{"compound": "free pair of neutral iron and platinum atoms", "system": "lowest electronic state found, head-on collision, by centre-of-mass energy", "method": "scalar-relativistic MP2", "remark": "not checked against measurements; lacks spin-orbit coupling, which matters here", "distance of closest approach (at 100 eV) [Å]": 1.073}
{"compound": "scission of surface-bound CNH2 into surface-bound NH2 and a carbon adatom on W(110)", "method": "rev-vdW-DF2", "remark": "this method missed its lab check", "activation barrier from the adsorbed reactant [eV]": 0.94}
{"compound": "gas-phase DEA reaction SbOBr2 + e⁻ → SbBr2 + O⁻", "method": "r2SCAN-D4//ωB97X-D3(BJ)", "remark": "not checked against measurements", "thermochemical threshold energy at 0 K [eV]": 1.62}
{"compound": "gas-phase DEA pathway of RuCl2(NH2) with RuCl2⁻ as the ionic fragment and NH2 as the neutral fragment", "method": "r2SCAN-D4//ωB97X-D3(BJ)", "remark": "not checked against measurements", "thermochemical threshold energy at 0 K [eV]": -0.19}